DFT results

Within PBE0-D3(BJ)/SMD//B3LYP-D4, the rupture of the Si–N linkage of Si(OH)3–NH2 (a molecular model of silicon nitride) on reaction with the F⁻ ion in water (2 further explicit waters, etchant at 1 mol/L, associative path) (remark: this method missed its lab check; ωB97M-V's Si-N barriers are far below those from measured etch rates) is found to have a Δ‡G at 25 °C (greatest increase from the reactants or any preceding local minimum) of 38.4 kJ/mol and a log10 k (Eyring, per bond, k in s⁻¹, 25 °C, 1 M etchant) of 6.1.
the reaction 2 AlH3(N(CH3)3)(g) + MoO2F2(g) → Mo(s) + 2 AlF(g) + 4/3 N(CH3)3(g) + 2 CO(g) + 6 H2(g) + 1/3 N2(g) was studied in optB88-vdW//rev-vdW-DF2 (remark: this method missed its lab check, putting depositions too far uphill), where its reaction energy (electronic) equals 4.96 eV, its Δ_rG at 200 °C, p_i = 1 bar for every gas equals -1.43 eV, its Δ_rG at 300 °C, p_i = 1 bar for every gas equals -2.58 eV and its Δ_rG at 400 °C, p_i = 1 bar for every gas equals -3.73 eV.
the gas-phase dissociative electron attachment e⁻ + BH(OMe) → BH⁻ + OCH3 was studied in r2SCAN-D4//ωB97X-D3(BJ) (remark: not checked against measurements), where its 0 K thermochemical limit for the reaction equals 4.85 eV.
The reaction HI(g) → I(surface) + 1/2 H2(g) on initially bare Ag(111), after adsorbing 3.5 I per nm² (0.86 nm² cell) was studied in RPBE//r2SCAN+rVV10 (remark: r2SCAN+rVV10 missed its lab check), where its integral reaction energy at this coverage, averaged from zero coverage equals -0.98 eV.
Within transition-state theory on rev-vdW-DF2//r2SCAN+rVV10, MoOCl4 adsorbed on a full inhibitor layer of butanethiol (bound by BuSH → C4H9* + S* + ½ H2; 2.7 per nm²) on W (110), bare (1.48 nm² cell) (remark: not checked against measurements; the inhibitors move aside, over an unknown barrier; with estimated vibrations) is found to have an Arrhenius activation energy for molecular desorption (400 °C) of 1.87 eV, a log10 of the rate coefficient for molecular desorption in s⁻¹ at 250 °C of -0.1, a log10 of the rate coefficient for molecular desorption in s⁻¹ at 400 °C of 4.0 and a log10 of the rate coefficient for molecular desorption in s⁻¹ at 550 °C of 6.5.
the aqueous species SnCl3⁻ (trigonal pyramidal, singlet) was studied in B3LYP-D4/C-PCM with no outer waters, where its largest harmonic vibrational wave number ν̃ equals 247 cm-1.
A missing N atom (V_N) in h-boron nitride (at the measured lattice, charge -1, atom: B with 3 N at 1.43 to 1.45 Å, 2.9 Å from the defect) was studied in r2SCAN meta-GGA (remark: the vacancy's electrons may be shared out unevenly), where its net Bader charge on B in the ground state equals 2.21 e and its defect-induced change in the Bader charge on boron equals -0.01 e.
orthorhombic Lu6Ni2Ga (Immm, #71) (r2SCAN structure, axes a < b < c) was studied in r2SCAN meta-GGA, where its ballistic conductance per unit area across the (111) plane equals 0.231 ×10¹⁵ S/m².
Within RPBE//rev-vdW-DF2, the reaction HBr* + O* → OH* + Br* on Si-terminated tetragonal MoSi2(112) (remark: the surface itself rearranges) is found to have an E_act vs. separately adsorbed reactants of 0.02 eV.
Within RPBE on r2SCAN+rVV10 geometries, the TiN/Al0.67Sc0.33N/TiN stack in short circuit ((0001)-oriented wurtzite film, Ti-terminated (111) electrodes) (8 cation planes thick, ordered alloy with zigzag chains of the rarer cation, rock-salt TiN strained to fit the film, abrupt single-domain model, with 1 N added for each outermost cation at its top interface, polarized away from the top interface) (remark: the same calculation in HSE06 missed its lab check; the electrode is strained by up to 5.6%; an electrode reconstructed) is found to have an electron barrier Φ_e at the interface with negative bound polarization charge of 1.91 eV, an E_C − E_F at the interface that the polarisation points towards of 1.46 eV, a Φ_p (P pointing away from the interface) of 0.99 eV and a hole SBH at the interface on the head side of the polarization vector of 1.44 eV.
The reaction La(CO)* + 3 F* → La vacancy + LaF3(CO)(g) at a top La atom (originally bonded to 9 F) on LaF3(0001) facet (1.33 nm² cell) was studied in r2SCAN+rVV10 (remark: not checked against measurements), where its E_des(etch product) equals 6.36 eV.
Within ωB97M-V/C-PCM//B3LYP-D4, Al-Sb bond breaking by HCl(aq) in AlSb modeled as an Al(OH)2(H2O)-SbH2 cluster (3 further explicit waters, etchant at 1 mol/L, its parts already together, a path on which the metal first binds the new group) (remark: this method missed its lab check; the metal has fewer neighbors than in many solids, so may react far more easily than its film; the metal may hold too few waters; ωB97M-V's barriers on metals are below measured ones) is found to have a Δ‡G at 25 °C (greatest increase from the reactants or any preceding local minimum) of 37.2 kJ/mol and a log10 of the reaction rate per bond in 1/s from the Eyring equation at 25 °C with the preassociated etchant complex at 1 M of 6.3.
The 18 Ga atoms in a-In–Ga–Zn–O with cation ratio In:Ga:Zn = 2:1:1 (defect-free, quenched sample 1) was studied in LAK on r2SCAN geometries (remark: such values missed their lab check; a learned potential made the glass), where its mean abs(C_Q) of Ga-71 over all sites equals 16.6 MHz, its ⁷¹Ga QCC C_Q (mean magnitude over the 11 atoms with oxygen coordination number 4) equals 16.8 MHz and its ⁷¹Ga QCC C_Q (mean magnitude over the 6 atoms with oxygen coordination number 5) equals 17.5 MHz.
Within transition-state theory on optB88-vdW//r2SCAN+rVV10, the reaction O-[C4H12NSi]* + Hf(MeCp)2Me2 → O-Hf(MeCp)2Me* + [C4H12NSi]Me (Hf(MeCp)2Me2 = dimethylbis(methylcyclopentadienyl)hafnium) at a full inhibitor layer of bis(dimethylamino)dimethylsilane (bound by SiMe2(NMe2)2 + H* → SiC4H12N* + C2H7N; 1.7 per nm²), less one molecule per cell, on a-HfO2 with an OH site density of 6.7 sites/nm² (1.19 nm² cell, gas at 10 Pa) (remark: not checked against measurements; an unconfirmed saddle; one patch of a glass that a learned potential made; other bonds change too; with estimated vibrations) is found to have a base-10 logarithm of the unimolecular rate constant from the adsorbed state in s⁻¹ at 250 °C of -16.7.
the gas-phase silylation Ti(CH3)Cl3 + SiH4 → Ti(SiH3)(CH3)Cl2 + HCl was studied in ωB97M-V//ωB97X-D3(BJ) (remark: not checked against measurements), where its ΔH_rxn at 298 K equals 179.0 kJ/mol, its reaction Gibbs free energy (T = 100 °C, p = 1 bar) equals 169.0 kJ/mol, its reaction Gibbs free energy (T = 200 °C, p = 1 bar) equals 166.8 kJ/mol, its reaction Gibbs free energy (T = 300 °C, p = 1 bar) equals 164.6 kJ/mol and its reaction Gibbs free energy (T = 400 °C, p = 1 bar) equals 162.4 kJ/mol.
the 180° domain wall on (10-10) in wurtzite Al0.574Mg0.213Ti0.213N (the zigzag inversion boundary IDB*, one random arrangement of 216 sites) was studied in r2SCAN+rVV10, where its a-axis length of the single-domain crystal equals 3.214 Å and its single-domain lattice constant c equals 4.984 Å.